First-principles data

At the revTPSS level, a sheet of SnGaSbTe$_{4}$ shows a calculated band-gap energy of 0.0 eV.

According to PET-OMat-S (machine-learned potential), BaTiO3 (Amm2) (+3% uniaxial strain along [010]) has a min. optical phonon freq. at Γ (imag. as negative) of 127.3 cm^-1.

At the SevenNet-l3i5 (machine-learned potential) level, tetragonal FeCoNi$_{6}$ (P4/mmm, No. 123) shows an elastic stiffness constant C$_{44}$ of 128.6 GPa, a Hill-averaged Poisson ratio of 0.316, a v$_{L}$ (polycrystal) of 5.958 km/s, a polycrystalline shear wave velocity of 3.092 km/s and a Θ$_{D}$ (elastic) of 464.5 K.

According to DFT-PBE, tetragonal VO$_{2}$ (I4$_{1}$/a, No. 88) (on the lattice of NbO2) has a calculated band-gap energy of 0.0 eV. Measurements on unstrained VO2 (phase not stated) find an optical gap of 0.6 eV (semiconducting low-temperature phase, approximate, gradual absorption edge, optical absorption).

According to DFT (LDA), orthorhombic AlGa$_{2}$P$_{2}$As (Imm2, No. 44) has a formation energy of -0.4 eV/atom.

According to DFT-PBE, SnSi (Pmma) has a min. optical phonon freq. at Γ (imag. as negative) of 55.62 cm^-1.

At the DFT-PBEsol level, rhombohedral Sc$_{2}$O$_{3}$ (R-3, No. 148) shows a formation energy of -3.6 eV/atom. As measured, Sc2O3 (Ia-3) has a formation enthalpy of -1906.7 kJ/mol, or -3.9523 eV/atom (298 K).

According to WC, Rb3AuO2 (R-3c) (remark: doubtful: it includes the strain energy of another functional's geometry) has a formation energy of -1.0 eV/atom.

According to DFT-PBEsol, monoclinic NaScZn$_{4}$P$_{4}$ (P2/m, No. 10) has an average P-site bond length (7 nearest neighbors) of 2.577 Å.

At the DFT-PBE level, orthorhombic Ag$_{8}$SbAs$_{3}$ (Amm2, No. 38) shows a V/N of 20 Å3/atom.

At the SevenNet-0 (machine-learned potential) level, a sheet of VNbS4 (+4% biaxial strain in its plane) shows a total energy per atom referenced to zero strain of 30.15 meV/atom and a mean in-plane stress (σ$_{xx}$ + σ$_{yy}$)/2 (negative in compression) of 3.209 N/m.

At the DFT-PBE level, trigonal Pd$_{5}$Hg (P3m1, No. 156) (+0.5% biaxial strain in the (11-20) plane) (remark: doubtful) shows a density of states N(E) averaged over approximately E$_{F}$ ± 0.4 eV of 1.244 states/eV per atom.

At the revPBE level, hexagonal PtAu (P-6m2, No. 187) (remark: without LO-TO splitting) shows a highest-frequency Γ mode without LO–TO splitting of 161 cm^-1.

According to DFT-r2SCAN, a sheet of Ga$_{2}$SeTe$_{2}$ has a density of states N(E) averaged over approximately E$_{F}$ ± 0.2 eV of 0.332 states/eV per atom.

According to DFT-PBEsol, monoclinic HfTi$_{3}$O$_{8}$ (Cm, No. 8) (+2.4% biaxial strain in the (010) plane) (remark: doubtful) has a m$_{e}$* of 2.41 m0.

According to PET-OMAD-S (machine-learned potential), orthorhombic Mg$_{2}$Cd$_{2}$S$_{3}$Se (Cmmm, No. 65) (-2% biaxial strain in the (010) plane) has a V/N of 19 Å3/atom.